layered hexagonal phase of Al$_{0.75}$Sc$_{0.25}$N containing calcium at 2.08% and silicon at 2.08% of the cation sites, constrained to stay flat, no applied stress, one SQS realization with cell contents Al$_{34}$Sc$_{12}$SiCaN$_{48}$
functional: r²SCAN+rVV10
effective coordination number of Si: 4.5
mean bond length of Si: 1.851 Å
effective coordination number of N: 4.5
mean bond length of N: 1.997 Å